Computed values

At the optB88-vdW//r2SCAN+rVV10 level, the reaction Si-H* + SnCl4 → Si-Cl* + SnHCl3 on Si(110) covered by a monolayer of hydrogen (one atom bound to each uppermost Si) (1.25 nm² cell) (remark: r2SCAN+rVV10 missed its lab check on barriers) shows an activation energy from the adsorbed state of 1.28 eV and a transition-state energy referenced to the reactants at infinite separation of 0.80 eV.
According to HSE06-D3(BJ)//r2SCAN+rVV10, the reaction O-SiH3* + H2O2 → O-SiH2(OH)* + H2O (oxidant's insertion; following O-H* + SiH3(NiPr2) → O-SiH3* + HNiPr2; the grafted Si is bonded to one O of the surface) on hydroxylated α-cristobalite SiO₂(101) with 4.9 single silanols per nm² (1.63 nm² cell) (remark: not checked against measurements) has a barrier height with respect to an intermediate of 1.51 eV, an apparent barrier referenced to separated reactants of 0.46 eV and a reverse reaction barrier measured from an intermediate of 5.95 eV.
At the optB88-vdW//r2SCAN+rVV10 level, the reaction C4H7O2* → C4H7O* + O* at a full inhibitor layer of butanoic acid (bound by nPrCOOH → C4H7O2* + ½ H2; 6.3 per nm²) on clean Ru(0001) (1.57 nm² cell) (remark: r2SCAN+rVV10 missed its lab check on layers' densities and losses) shows an activation energy of 1.43 eV.
According to r2SCAN+rVV10, the reaction GeH2(g) + H* → GeH3* (insertion in a surface bond) at a surface Ge atom on H-covered Ge(110) (1.36 nm² cell) (remark: not checked against measurements) has an activation barrier relative to the adsorbed state of 0.06 eV, an apparent barrier referenced to separated reactants of -0.95 eV and an Ea,rev of 1.40 eV.
At the r2SCAN+rVV10 level, the etch step (*Ge)2(*SiCl)GeCl + HCl(g) → (*Ge)2GeCl2 + *SiHCl (HCl breaking the Ge-Si dimer bond) on Si₀.₅Ge₀.₅(100)-(2×1):Cl (one Cl per dimer atom) (at the Ge that starts bonded to Cl at 2.16, Ge at 2.44, Ge at 2.45 and Si at 2.47 Å, whose 2.47 Å bond breaks, 1.22 nm² cell) (remark: this method missed its lab check on barriers; one random arrangement of the alloy) shows an activation barrier relative to the adsorbed reactants of 1.63 eV, a ΔE‡ measured from the separated reactants of 1.46 eV, an Ea,rev of 1.39 eV and an overall energy barrier (largest rise from any state to a later one) of 1.63 eV.
At the rev-vdW-DF2//r2SCAN+rVV10 level, the reaction Cl* + H* → HCl(g) (recombinative desorption) at neighbouring atoms of two dimers in one row (Si-Cl and Si-H) on otherwise clean silicon (001)-2×1 surface with one antimony atom just beneath the site (2.36 nm² cell) (remark: r2SCAN+rVV10 missed its lab check on barriers; the saddle may be that of another motion) shows an activation barrier of 2.26 eV, an Eb,rev referenced to the adsorbed products of 0.07 eV and a ΔE‡_overall, largest rise from any state to a subsequent one, desorption step included of 2.59 eV.
According to HSE06-D3(BJ)//r2SCAN+rVV10, the reaction N-H* + AlBr3 → N-AlBr2* + HBr (first ligand exchange) on NH₂- and H-covered AlN(101̄0), each outermost Al bearing one NH₂ and each outermost N one H (0.93 nm² cell) (remark: r2SCAN+rVV10 missed its lab check on barriers) has an activation barrier relative to the adsorbed state of 0.53 eV, an apparent barrier referenced to separated reactants of -2.20 eV, an Eb,rev referenced to the adsorbed products of 0.61 eV and a ΔE‡_overall, largest rise from any state to a subsequent one, desorption step included of 1.51 eV.
According to r2SCAN+rVV10, the reaction SiMe2(NMe2)2 → SiMe2(NMe2)* + NMe2* (dissociative adsorption) on α-Al₂O₃(0001) with no adsorbates (1.37 nm² cell) (remark: this method missed its lab check on barriers) has an activation barrier relative to the adsorbed state of 0.47 eV, an apparent barrier referenced to separated reactants of -2.03 eV and an Ea,rev of 0.59 eV.
According to optB88-vdW//r2SCAN+rVV10, the reaction [O]* + Mo(NMe2)4 → NMe2* + [O]Mo(NMe2)3 (Mo(NMe2)4 = tetrakis(dimethylamido)molybdenum) at a full inhibitor layer of acetic acid (bound by AcOH → C2H3O* + O* + ½ H2; 3.9 per nm²) on clean Mo(110) (1.54 nm² cell) (remark: not checked against measurements; from a constrained structure, not a true saddle; the adsorbed precursor is ionized, so this holds only at about one per cell; the true top may be higher) has an activation energy from the adsorbed state of 1.59 eV.
At the ωB97M-V//r2SCAN+rVV10 level, the reaction PH2* → PH* + H* (decomposition of an adsorbed fragment; the group's H moves to a surface C atom that is bonded to its site) at two bonded surface atoms (Si-PH2 and bare C) on 4H-SiC(112̄0) with H on all other sites (1.07 nm² cell) (remark: r2SCAN+rVV10 missed its lab check on barriers) shows an activation barrier of 1.12 eV and an Ea,rev of 2.05 eV.
At the rev-vdW-DF2//r2SCAN+rVV10 level, the reaction C2H3O2* + H2 → AcOH + H* at a full inhibitor layer of acetic acid (bound by AcOH + NH2* → C2H3O2* + NH3; 4.3 per nm²) on a-Si₃N₄ surface bearing 4.3 NH₂ groups and 4.3 NH groups per nm² (1.16 nm² cell) (remark: r2SCAN+rVV10 missed its lab check on layers' densities and losses; its edge-sharing tetrahedra may be unusually reactive; one patch of a glass that a learned potential made; the slab has a lower form) shows an activation energy from the adsorbed state of 1.95 eV, a transition-state energy referenced to the reactants at infinite separation of 1.85 eV, an energy of the adsorbed products relative to the separated reactants of 0.30 eV, a ΔE, separated reactants → separated products of 0.97 eV and a gaseous product desorption energy of 0.67 eV.
According to rev-vdW-DF2//r2SCAN+rVV10, the reaction NH2* + H2O2 → OOH* + NH3 (surface group's replacement) on amorphous Si2N2O with 1.7 NH2, 3.4 OH and 3.4 NH per nm² (1.18 nm² cell) (remark: not checked against measurements; its edge-sharing tetrahedra may be unusually reactive; one patch of a glass that a learned potential made) has an activation barrier relative to the adsorbed state of 0.67 eV, an apparent barrier referenced to separated reactants of -0.04 eV and a reverse reaction barrier measured from an intermediate of 0.98 eV.
At the r2SCAN+rVV10 level, the reaction GeH4 → GeH3* + H* (with the H going to the surface's O) on a-HfO₂ with an OH site density of 6.7 sites/nm² (1.19 nm² cell) (remark: this method missed its lab check on barriers; one patch of a glass that a learned potential made; other bonds change too) shows an activation energy from the adsorbed state of 0.87 eV and a transition-state energy referenced to the reactants at infinite separation of 0.46 eV.
At the rev-vdW-DF2//r2SCAN+rVV10 level, the reaction C5H14NSi* + NH3 → SiMe3(NMe2) + NH2* at a full inhibitor layer of (dimethylamino)trimethylsilane (bound by SiMe3(NMe2) → SiC5H14N* + ½ H2; 2.0 per nm²) on clean W(110) (1.48 nm² cell) (remark: r2SCAN+rVV10 missed its lab check on layers' densities and losses; includes a rearrangement of the surface) shows an activation energy from the adsorbed state of 1.10 eV.
At the RPBE//r2SCAN+rVV10 level, the etch step (*F)(*O)TiF3 → the surface without it + TiF4(g) (TiF4 leaving; once the site has reacted with 4 HF) on unmodified anatase TiO₂(101) (1.16 nm² cell) (remark: not checked against measurements; the products lie above the transition state; the saddle covers only part of the step) shows a barrier height above an intermediate of 0.22 eV and a max_(i<j) (Ej − Ei) along the reaction path, including desorption of 0.29 eV.